Simulation summary

AuTa4 (Fmmm) by GGA-PBEsol → computed band gap 0.00 eV
FeCuO (P4/nmm), (110) surface, 8.0 Å film by r2SCAN meta-GGA (remark: not the ground state) → net magnetic moment 1.28 μB per atom
Cs2Se, (010) film, about 10 Å thick, with Rb for the outermost Cs by r2SCAN meta-GGA → ionization potential 3.01 eV
AuRb4I2Cl (P2/m) by HSE06 hybrid DFT → computed widest gap near the Fermi level 3.895 eV, computed gap between filled and empty levels 3.895 eV
TiLi2N2(11-20) surface (P-3m1), d_slab = 9.1 Å by HSE12s → ionization potential 4.33 eV
Al3TiZr2(10-10) surface (P63/mmc), d_slab = 4.7 Å by GGA-PBEsol → density of states within about 0.2 eV of the Fermi level 1.208 states/eV per atom
Ge2STe (P21/m), (100) surface, 17.3 Å film by HSEsol+SOC (remark: doubtful: the cells may differ in a second way, such as a distortion that only some of them made, so their differences needn't come from the stated change) → computed band gap 1.25 eV
Cd3Pb4Te3Se4 (Cm) by r2SCAN meta-GGA → mean electron effective mass 0.28 electron masses
Fe3Sc2Si(10-10) surface (P63/mmc), d_slab = 8.5 Å by r2SCAN meta-GGA (remark: doubtful) → work function 3.61 eV
AlRu3Ta4(110) surface (P4/mmm), d_slab = 8.5 Å by GGA-PBEsol → surface energy 2.27 J/m²
Si7C (Pm), As on the Si site (site 2 of 7), 1-in-28 replacement by r²SCAN+SOC → substitution energy 0.71 eV
Pd6La2P, (0001) film, thickness: approx. 11 Å, indexing: ordered cell, substitution: Cu for outermost Pd by HSEsol → computed band gap 0.00 eV
Pt2RhRu3 (P3m1) by HSE06 hybrid DFT (remark: doubtful: it includes the strain energy of another functional's geometry) → formation energy 0.00 eV per atom
AlFe5Si4(101) surface (P4/mmm), d_slab = 10.8 Å by GGA-PBEsol → surface energy 3.19 J/m²
Pd4Cu2TiY (Pmm2) by WC (remark: doubtful: it includes the strain energy of another functional's geometry) → energy of mixing from YTiPd6 and YTiCu6 in the Pmm2 structure -40.88 meV/atom
SnMg2GeN4 (Pmn21), Pb on the Sn site, 1-in-4 replacement by r2SCAN meta-GGA → lattice constant a 6.564 Å, lattice constant b 5.863 Å, lattice constant c 5.352 Å, mean distance from the doped site to its 4 nearest neighbours 2.183 Å, change in volume per atom 1.051 %
SnPt4La2Si3 (P-4m2), neutral Pt antisite on the La site, supercell size: 30 atoms, reference: pure elements by r2SCAN meta-GGA (remark: doubtful: it includes the strain energy of another functional's geometry) → formation energy 4.57 eV
AgWSr2O6 (C2/m), La on the Sr site, 1-in-6 replacement by r2SCAN meta-GGA → substitution energy -2.87 eV
Ag2CuAl2 (R-3m), neutral Al vacancy, 35-atom cell by r2SCAN meta-GGA → density of states within about 0.4 eV of the Fermi level 0.303 states/eV per atom
AuCu7Sn8 (P2/m) by AM05 → density of states within about 0.4 eV of the Fermi level 0.336 states/eV per atom
Ta5Rh (Cmmm), (010) surface, 6.8 Å film by HSE06 hybrid DFT → computed band gap 0.00 eV
Zn2SnSi2O8 (C2/m), neutral H interstitial, 26-atom cell by MS1 → computed widest gap near the Fermi level 1.688 eV, computed gap between filled and empty levels 0.000 eV
BaSi2 (P4332), Eu substituting for Ba, 1 in 8 by SevenNet-0 (machine-learned potential) → substitution energy -0.01 eV
Hg5Mn2(100) surface (P4/mbm), d_slab = 4.9 Å by GGA-PBEsol (remark: doubtful) → spin polarisation near the Fermi level -35.30 %
CuCoRu, (10-10) film, slab thickness of about 9 Å by HSE06 hybrid DFT → net magnetic moment 1.10 μB per atom
dizinc stannate(110) surface (Cmmm), d_slab = 4.8 Å by HSE06 hybrid DFT → ionization potential 7.09 eV [measured: Zn2SnO4 (Fd-3m): ionisation energy 7.94 eV]
Al3Mo2V2 (R-3m) by DFT-LDA → density of states within about 0.4 eV of the Fermi level 0.643 states/eV per atom
W3NbSe5Te3 (P3m1), Br on the Se site (site 3 of 5), 1-in-15 replacement by r²SCAN+rVV10 → substitution energy 1.38 eV
Ta2CrS5Se (Cm) by rVV10 → density of states within about 0.2 eV of the Fermi level 0.476 states/eV per atom, spin polarisation near the Fermi level -91.68 %, shear modulus (Hill average) 25.43 GPa, Young's modulus (Hill average) 64.86 GPa, largest spin moment on one atom 1.752 μB, Poisson's ratio (Hill average) 0.276
Mn3Nb2Si (P63/mmc) by GGA-PBEsol → bulk modulus 240 GPa
HfP2O6F2 (P-3m1), sheet, layer number N = 1 by DFT-LDA (remark: doubtful: it includes the strain energy of another functional's geometry) → formation energy -3.08 eV per atom
chalcopyrite copper aluminum selenide, Ti on the Cu site, 1-in-10 replacement by r²SCAN+D3(BJ) (remark: doubtful: it includes the strain energy of another functional's geometry) → substitution energy 0.89 eV